Al3 In2 N1 P4 (Cm) ((010)-plane biaxial strain: +2%, cell clamped out of plane) was studied in SCAN, where its calculated minimum direct band gap equals 0.847 eV.
Within GLLB-SC, Ge1 O2 (I41/amd) is found to have a calculated minimum direct band gap of 5.041 eV. In the lab, Ge1 O2 (rutile, P42/mnm) shows a band gap of 4.68 eV.